Simulation summary

According to PBEsol, V$_{Hf}^{0}$ (site 1 of 2) in Hf$_3$ZrO$_8$ (hafnium zirconium oxide) (space group P-42m, no. 111) (supercell of 24 atoms) has a total magnetization of the cell of 4 μB and a maximum local spin moment of 0.550 μB.
At the PBEsol level, V$_{S}^{0}$ in CsLiSO$_4$ (space group P6$_3$, no. 173) (supercell of 28 atoms) shows a total magnetization of the cell of 6 μB and a maximum local spin moment of 0.932 μB.
At the vdW-DF-cx level, Cl$_{S}$ (site 5 of 6) in Mo$_4$S$_6$SeTe (space group P3m1, no. 156) (site fraction 1/18) (remark: doubtful) shows a total magnetization of the cell of 0.352 μB and a maximum local spin moment of 0.081 μB.
At the vdW-DF level, V$_{O}^{0}$ (site 3 of 3) in KLaTi$_2$O$_6$ (potassium lanthanum titanium oxide) (space group P4/mmm, no. 123) (supercell of 40 atoms) (remark: doubtful: the moment doesn't fit the electron count, so bands are partly filled on this k-mesh) shows a total magnetization of the cell of 0.538 μB and a maximum local spin moment of 0.129 μB.
According to PBEsol, Mn$_{Fe}$ in FeTeSe (space group Pmn2$_1$, no. 31) (25% Mn doping) has a total magnetization of the cell of 1 μB and a maximum local spin moment of 1.484 μB.
According to PBEsol, Ta$_{Si}$ in SiGe (space group Pmma, no. 51) (site fraction 1/16) has a total magnetization of the cell of 0.922 μB and a maximum local spin moment of 0.467 μB.
At the PBEsol level, In$_{Ca}$ in anhydrite (CaSO$_4$) (site fraction 1/8) shows a total magnetization of the cell of 1 μB and a maximum local spin moment of 0.268 μB.
According to r2SCAN, P$_{S}$ in Pb$_2$SSe (space group R-3m, no. 166) (25% P doping) (remark: doubtful) has a total magnetization of the cell of 0.231 μB and a maximum local spin moment of 0.033 μB.
At the LAK level, V$_{N}^{0}$ (site 1 of 6) in InGa$_2$Al$_3$N$_6$ (indium gallium aluminum nitride) (space group P1, no. 1) (supercell of 24 atoms) (remark: doubtful: the moment doesn't fit the electron count, so bands are partly filled on this k-mesh) shows a total magnetization of the cell of 0.500 μB and a maximum local spin moment of 0.165 μB.
According to PBE+U, I$_{S}$ in Tl$_3$VS$_4$ (thallium vanadium sulfide) (space group I-43m, no. 217) (site fraction 1/16) has a total magnetization of the cell of 0.999 μB and a maximum local spin moment of 1.443 μB.
According to PBEsol, V$_{Li}^{0}$ in LiAgO (lithium silver oxide) (space group P-42m, no. 111) (supercell of 24 atoms) (remark: doubtful) has a total magnetization of the cell of 0.364 μB and a maximum local spin moment of 0.049 μB.
According to r2SCAN, Mn$_{Li}$ (site 1 of 2) in β-Li$_3$PO$_4$ (8.33% Mn doping) has a total magnetization of the cell of 4 μB and a maximum local spin moment of 3.929 μB.
At the PBE+D3(BJ) level, Se$_{W}^{0}$ (next to 5 Se and 1 Te) in W$_2$Mo$_2$Se$_7$Te (space group Pm, no. 6) (supercell of 24 atoms) (remark: doubtful) shows a total magnetization of the cell of 0.341 μB and a maximum local spin moment of 0.121 μB.
At the r2SCAN level, P$_{Co}^{0}$ in CaCo$_2$P$_2$ (calcium cobalt phosphide) (space group I4/mmm, no. 139) (supercell of 25 atoms) (remark: doubtful) shows a total magnetization of the cell of 5.891 μB.
According to LDA, Zn$_{Ga}$ (site 3 of 4) in Ga$_4$TeSe$_2$S (space group P3m1, no. 156) (site fraction 1/16) (remark: doubtful: a missing or small moment may come from starting with too little spin, or none) has a total magnetization of the cell of 0.000 μB and a maximum local spin moment of 0.000 μB.
At the PBE level, Zr$_{Al}$ (4-fold site) in θ-Al$_2$O$_3$ (site fraction 1/12) shows a total magnetization of the cell of 1 μB.